DFT results

Within PBEsol, Ag2BiGaS4 in I-42m is found to have a wavenumber of the lowest-lying optical phonon at the Brillouin zone centre (negative if imaginary) of 25.22 1/cm.